Calculated properties

* Ru(10-15) with adsorbed CH3C(C)CH3: rev-vdW-DF2 shortest bond from adsorbate C to surface Ru 2.04 Å, shortest bond from adsorbate H to surface Ru 1.89 Å, longest C-C bond length within the adsorbate 1.52 Å, C-H bond length within the adsorbate 1.19 Å